Computed values

crystal, case, theory, remark, (+2/+1) charge transition level above the a-ZrO2 VBM [eV], (+2/+1) charge transition level below the CBM of amorphous ZrO2 [eV], (+2/+1) charge transition level above the a-Al2O3 VBM [eV], (+2/+1) charge transition level below the CBM of amorphous Al2O3 [eV]
O vacancy in the vicinity of the a-Al2O3/a-ZrO2 interface, "a-Al2O3 side, 5.2 Å from interface 2, site with 3 Al nearest neighbors", DFT-HSE06, one site in one model; a metastable level; a lower structure may be missing; this method missed its lab check, 4.09, 0.97, 3.87, 1.57